1. Pb2Sn6Se5S3 [Cm]: r2SCANh calculated Eg 1.0 eV
2. Ni2B [I4/mcm], In substituting for B, 1 in 8: r2SCAN meta-GGA electronic DOS in a window of about ±0.4 eV centered on the Fermi energy 0.686 states/eV per atom
3. Ru3Sr6O14 [P3, no. 143], Os_Ru (site 2 of 3), on 1 of 6 sublattice sites: r2SCAN+D3(BJ) (remark: not the ground state) electronic DOS in a window of about ±0.4 eV centered on the Fermi energy 0.193 states/eV per atom, spin polarization near the Fermi level -94.18 %, net spin magnetic moment per cell 12 μ_B, largest atomic spin magnetic moment 1.743 μ_B
4. InTiHf2C [P2/m, no. 10], Ga_In, on 1 of 6 sublattice sites: PET-OMat-S (machine-learned potential) substitutional energy -0.3 eV
5. Ga4BP4Sb [R3m, no. 160]: r2SCAN meta-GGA atomic volume 20 Å^3/atom
6. AuMg2Ba(001) surface [Cmcm, no. 63], t_film = 12.6 Å: r2SCAN+SOC calculated Eg 0.0 eV
7. Cd2HgSTe2 [I-4m2]: r2SCAN meta-GGA G_VRH 14.63 GPa, Hill-averaged Young's modulus 39.68 GPa, elastic tensor component C11 72.11 GPa, elastic tensor component C12 28.37 GPa, elastic tensor component C13 40.10 GPa, elastic tensor component C33 54.19 GPa
8. C15 ZrCo2 [Fd-3m], Y substituting for Zr, 1 in 8: DFT (PBEsol) substitutional energy 0.7 eV
9. Al2NiRu2Nb(010) surface [Amm2, no. 38], t_film = 6.3 Å: r2SCAN+rVV10 surface energy γ 2.5 J/m^2
10. SiBi4Te7 [P-3m1, no. 164]: optB86b-vdW calculated maximum gap around the Fermi energy 0.538 eV, calculated energy of the lowest unoccupied state relative to the highest occupied state 0.538 eV
11. Eu2Ir3Pt [R-3m]: MACE-MPA-0 (machine-learned potential) G_VRH 60.31 GPa, Hill-averaged Young's modulus 161.1 GPa, highest Γ-point phonon frequency of the simulation cell 182.6 cm⁻¹, energy relative to the composition-weighted average of EuPt2 and EuIr2 in their Fd-3m forms 23.79 meV per atom, Poisson's ratio (Voigt–Reuss–Hill average) 0.336, polycrystalline longitudinal sound velocity 3.936 km s⁻¹
12. Pt2RhRu3(11-20) surface [P3m1, no. 156], t_film = 5.4 Å: r2SCAN meta-GGA electron work function 4.8 eV